Simulation summary

Formula	System	Functional	Remark	⁷¹Ga NMR quadrupolar coupling parameter C_Q [MHz]
a-InGaZnO4 (cooling rate 270 K/ps)	Ga atom (bonded to 4 O; 3.21 Å from the defect) at interstitial H (charge -1; as H on metal; nearest metals Zn at 1.7 Å, Zn at 1.7 Å, Zn at 2.4 Å, Zn at 2.5 Å and Zn at 3.0 Å)	LAK on r²SCAN geometries	such values missed their lab check; a learned potential made the glass; usually not the lowest form at this charge	20.1